First-principles data

1. TaNb2, (001) film, about 10 Å thick: HSE12 calculated band gap 0.00 eV